Computed values

optB88-vdW//rev-vdW-DF2 run on CH3F/RuSi(110) (CsCl-type, Ru/Si-terminated) (remark: the same calculation in rev-vdW-DF2 missed its lab check on binding energies) finished: adsorption Gibbs free energy ΔG_ads(T, p) at T = 200 °C and p = 10 Pa, harmonic approximation = 0.74 eV, adsorption Gibbs free energy ΔG_ads(T, p) at T = 300 °C and p = 10 Pa, harmonic approximation = 0.93 eV, adsorption Gibbs free energy ΔG_ads(T, p) at T = 400 °C and p = 10 Pa, harmonic approximation = 1.12 eV
rev-vdW-DF2 on r²SCAN+rVV10 geometries run on one W atom on free-standing graphene with a six-atom hole (one ring) whose 6 rim atoms each carry one F (remark: the same calculation in r2SCAN+rVV10 missed its lab check; a lower state that displaces an atom of the sheet isn't counted) finished: binding strength at the deepest site, measured from the isolated atom (positive if bound) = 2.33 eV, most favourable site energy, adatom on the perfect sheet taken as zero = -1.66 eV
r²SCAN+rVV10 run on Cu2O(100) with 5.6 bridging OH/nm² (model of native copper oxide), reaction RuCp2 → C10H9Ru* + H* (by C-H scission, and then H2O leaves to the gas, taking the surface's OH with it; RuCp2 = bis(cyclopentadienyl)ruthenium), lateral cell area: 1.43 nm² finished: net Bader charge of the reacting Cu atom at the TS = 0.55 e, net Bader charge of the reacting O atom at the TS = -1.17 e, net Bader charge of the reacting C atom at the TS = -0.43 e, net Bader charge of the reacting H atom at the TS = 0.42 e
r²SCAN-D4//ωB97X-D3(BJ) run on e + InCl(AsH3) → Cl + In(AsH3)+ + 2e (dissociative ionization, gas phase) (remark: not checked against measurements) finished: reaction threshold energy from thermochemistry at 0 K = 9.85 eV